Calculated properties

Formula & Space group & Case & Theory & Remark & Result \\
\hline
Ga$_{4}$BAs$_{5}$ & I$\bar{4}$, No. 82 & - & PET-MAD-S 1.6 (machine-learned potential) & - & volume per atom 20.6 Å³/atom \\
MgB$_{2}$GeO$_{6}$ & R$\bar{3}$, No. 148 & - & PBEsol & - & total (electronic + ionic) dielectric constant 8.7 \\
GaCdSbSe & R3m, No. 160 & - & r2SCAN & without LO-TO splitting & maximum zone-center phonon frequency (no LO-TO splitting) 222 cm^-1 \\
Li$_{2}$NaAsBr$_{6}$ & R$\bar{3}$, No. 148 & - & PBEsol & - & directional harmonic mean hole mass ⟨1/m$_{h}$*⟩⁻¹ 2.324 m_0; modulus of rigidity (Hill average) 8.86 GPa; Hill-averaged Young's modulus 22.14 GPa; second-order elastic constant C$_{11}$ 38.84 GPa; second-order elastic constant C$_{12}$ 11.55 GPa \\
ordered Hf$_{0.5}$Zr$_{0.5}$C & P4/mmm, No. 123 & - & r²SCAN+rVV10 & - & average DOS within approximately ±0.4 eV of the Fermi level 0.128 states/eV per atom \\
Ag$_{2}$RuSc$_{3}$ & P4/mmm, No. 123 & - & HSE06 & - & average DOS within approximately ±0.4 eV of the Fermi level 0.509 states/eV per atom \\
ZnCdAt4 & I-4 & 1 + 1 superlattice & PBEsol & - & directional harmonic mean hole mass ⟨1/m$_{h}$*⟩⁻¹ 0.391 m_0; modulus of rigidity (Hill average) 5.55 GPa; Hill-averaged Young's modulus 14.00 GPa; maximum phonon frequency at Γ (simulation cell) 159.5 cm^-1; Poisson's ratio ν$_{H}$ in the Hill approximation 0.262; aggregate compressional wave velocity V$_{P}$ 1.584 km s⁻¹ \\
RhIrBaO$_{6}$ & P312, No. 149 & - & HSE06 & - & volume per atom 14.8 Å³/atom \\
Ga$_{2}$InAuBa & Imm2, No. 44 & - & LDA & - & average DOS within approximately ±0.2 eV of the Fermi level 0.399 states/eV per atom \\
InGaAlAs3 & Imm2 & - & PBEsol & - & minimum optical phonon frequency ω$_{min}$ at the Γ point (imaginary modes negative) 56.25 cm^-1; mean phonon thermal conductivity κ$_{ph}$ at a temperature of 300 K 16.93 W/mK; directionally averaged lattice thermal conductivity at 300 K without isotope scattering 17.02 W/mK \\
V$_{2}$LuLaO$_{8}$ & I$\bar{4}$m2, No. 119 & - & r2SCAN & - & m$_{e}$* 1.22 m_0 \\
AlBaNaH$_{6}$ & F$\bar{4}$3m, No. 216 & - & DD-r²SCANH & - & calculated smallest direct gap 5.154 eV \\